[DFT-HSE06] AlN (aluminum nitride), oxygen incorporated on the nitrogen sublattice next to scandium incorporated on the aluminum sublattice, charge 0, spin 1/2, about C1 symmetry, nucleus: N with 4 Al at 1.87 to 1.90 Å, 3.6 Å from the atom with the most spin: ¹⁴N HFC principal value A_ii (lowest in magnitude) = 24.5 MHz, intermediate-magnitude principal value of the ¹⁴N hyperfine tensor = 24.7 MHz, A(¹⁴N) principal value (largest in magnitude) = 29.6 MHz, core-polarization contribution to the ¹⁴N isotropic hyperfine coupling constant = -1.05 MHz
[RPBE ΔSCF on r2SCAN+rVV10 geometries] bare θ-TaN(0001), ending in Ta, surface Ta atom (bonded to 3 N and H, and to C of the adsorbate; level with the adsorbate-free surface's top heavy atom; one of 2 alike) beside reacted SiMe3Cl (split into C2H6Si (on Ta), CH3 (on Ta) and Cl (on Ta)), coverage 1.12 per nm² (remark: its lab check passed, but had no case like this; the surface is metastable, as it has a lower form; other products may be lower): binding energy offset of the tantalum 4f7/2 photoemission peak from the substrate's own peak = -0.72 eV
[r2SCAN+rVV10//rev-vdW-DF2] MoOCl₄* + SiI₃* → MoOCl₃* + SiClI₃* over the Mo/Si-terminated (110) surface of the tetragonal polymorph of MoSi₂ (remark: this method puts whole depositions too far uphill): ΔE_rxn (species adsorbed separately) = -0.25 eV
[r2SCAN+rVV10] TiN(111), with a full layer of NH in the places of the next N, reaction N-H* + ZnEt2 → N-ZnEt* + C2H6 (first ligand exchange), surface supercell of 0.93 nm²: d(H–C) at the TS (bond formed) = 1.47 Å, d(Zn–N) at the TS (bond formed) = 2.95 Å, R(N-H) in the transition-state geometry, bond broken = 1.24 Å, R(Zn-C) in the transition-state geometry, bond broken = 2.23 Å, lower bound on the TS imaginary frequency = 985 cm⁻¹
[r2SCAN+rVV10] Zn-substituted BeO in the layered hexagonal phase, kept flat, with Zn at 33.3% cation-site occupancy, relaxed lattice parameters and positions (zero stress), one Be₃₂Zn₁₆O₄₈ SQS, no configurational averaging (remark: not checked against measurements): a lattice parameter = 2.899 Å, cell parameter c = 4.933 Å
[RPBE//r2SCAN+rVV10] NiF₂(110), reaction Ni* + 2 F* + 2 SiH4(g) → Ni vacancy + NiH2(g) + 2 SiH3F(g) at a top Ni atom (originally bonded to 5 F), cell area 1.20 nm² (remark: r2SCAN+rVV10 missed its lab check on which materials etch; another spin state is close in energy): net reaction energy per atom removed = 2.49 eV
[HSE06 on r2SCAN geometries] amorphous In-Ga-O with In:Ga = 1:5, O atom (bonded to 1 In and 2 Ga; 3.73 Å from the defect) at an O vacancy holding two H (charge +2; as one H on metal and a hydroxyl; the missing O was bonded to 3 Ga; nearest metals Ga at 1.8 Å, Ga at 2.1 Å, Ga at 2.1 Å, Ga at 3.1 Å and Ga at 3.6 Å) (remark: such values missed their lab check; a learned potential made the glass): ¹⁷O quadrupole coupling constant (C_Q) = 6.19 MHz
[rev-vdW-DF2] TS for inward diffusion of C at Al-terminated Al₃Ti(110), C areal density 1.4 nm⁻², path endpoints: lowest-energy sites on the surface and up to 2.15 Å below it: perpendicular height of carbon measured from the outermost atoms of the clean surface = -0.67 Å, nearest C–Al separation = 1.94 Å, nearest C–Ti separation = 1.98 Å, Bader charge of the carbon atom = -2.62 e
[r2SCAN+rVV10 on rev-vdW-DF2 geometries] clean Pd(111), ordered monolayer of the carboxylic acid C11H5F17O2 (R-COOH → RCOO* + ½ H2, R = 1H,1H,2H,2H-perfluorodecyl) (remark: this kind of calculation missed its lab check; r2SCAN+rVV10's magnetism here may be an artefact; at one density or more, without spin, though the layer may be magnetic): surface coverage that minimizes the energy per molecule (out of 2.54, 3.05 and 3.81) = 3.05 molecules/nm²
[r2SCAN on PBEsol geometries] non-crystalline Mo₄₈Si₁₂O₄₀, generated by melt quenching (remark: its elements have begun to separate, so it may depend on the cell's size; a learned potential made the glass): DOS(E_F) = 0.35 states/(eV atom)
[LAK on r2SCAN geometries] amorphous phase of In-Ga-Zn-O with 2:1:2 cation stoichiometry, In atom (with a share of the trapped electrons; neighbours O at 2.07, 2.22, 2.27 and 2.46 Å; nearest metal In at 2.87 Å; 2.97 Å from the defect) at interstitial H (charge -1; as a hydroxyl; nearest metals Zn at 2.5 Å, In at 2.8 Å, In at 3.0 Å, In at 3.1 Å and Zn at 3.2 Å) (remark: such values missed their lab check, which had only other elements; a learned potential made the glass; metals trap two of the electrons, and in HSE06 such forms are almost never as stable as charge +1): ¹¹⁵In NMR quadrupolar coupling parameter C_Q = -333 MHz, electric-field-gradient (EFG) asymmetry η = 0.18
[RPBE] Cu₃Sn in #59, D0ₐ-type (b < c < a), shear on the (010) plane in the [100] direction, all other stresses relaxed to zero (remark: not checked against measurements): γ_eng at τ_peak = 17.5 %
[transition-state theory with Eckart tunneling on ωB97M-V//ωB97X-D3(BJ)] Cl + Ti(CH₃)Cl₃ → HCl + Ti(CH₂)Cl₃ (abstraction, gas phase) (remark: not checked against measurements): high-pressure-limit log₁₀(reaction efficiency per collision) at 100 °C = -2.8, high-pressure-limit log₁₀(reaction efficiency per collision) at 200 °C = -2.8, high-pressure-limit log₁₀(reaction efficiency per collision) at 300 °C = -2.7, high-pressure-limit log₁₀(reaction efficiency per collision) at 400 °C = -2.7
[DFT (LDA)] perovskite CaTiO3 with 6 Pb for Ca in 8 formula units, one quasi-random cell, stress-free, space group Pmm2, pseudocubic axes a ≤ b ≤ c (remark: the same calculation in r2SCAN+rVV10 missed its lab check; functionals give different forms of the perovskite cell; the cell is polar, so this may be a frozen ferroelectric's response; one mode may be slightly unstable): soft-mode frequency (E ∥ a) = 71 cm⁻¹, frequency of the soft mode polarized along b = 88 cm⁻¹, soft-mode frequency (E ∥ c) = 123 cm⁻¹, proportion of the ionic dielectric response along a arising from the soft phonon = 0.23, fraction of the b-axis ionic permittivity due to the soft mode = 0.31, relative contribution of the soft mode to the lattice dielectric constant along c = 0.15
[harmonic transition-state theory on rev-vdW-DF2] reaction HCHO* → HCO* + H* on Mo(110) with 1.1 toluene per nm² preadsorbed, A = 1.75 nm² (remark: this method missed its lab check on clean surfaces' barriers; any barrier to entering the layer is left out): log10 of the reactive sticking coefficient at 300 °C, neglecting site blocking by the layer = 0.0
[r2SCAN ΔSCF on r2SCAN+rVV10 geometries] bare Ge(100), with buckled dimers (p(2×2)), surface Ge atom (bonded to 3 Ge, and to N of the adsorbate; 0.4 Å below the adsorbate-free surface's top heavy atom) beside the adsorbed product of the step Ta(NMe2)5 → Ta(NMe2)4* + NMe2*, coverage 0.78 per nm² (remark: its lab check passed, but had no case like this; a 3p hole stands in for the 3d one; the product may have lower forms): Ge 3d5/2 core-level binding energy (CLBE, from the surface's pre-adsorption vacuum level, aligned to one measured peak) = 34.01 eV, binding energy offset of the germanium 3d5/2 photoemission peak from the substrate's own peak = 0.21 eV, initial-state part of BE(Ge 3d5/2) − BE(substrate Ge 3d5/2) = 0.04 eV, final-state contribution to the Ge 3d5/2 core-level shift relative to the substrate peak = 0.17 eV